Calculations on N on Si's site next to Sn on Si's site in diamond cubic Si in Fd-3m (charge +1, C3v symmetry) with DFT-r2SCAN (remark: may depend on the cell's size and k-points) yield an average distance between the defect N atom and 3 neighboring Si atoms of 1.958 angstrom and a total spin magnetic moment of 0 μ_B.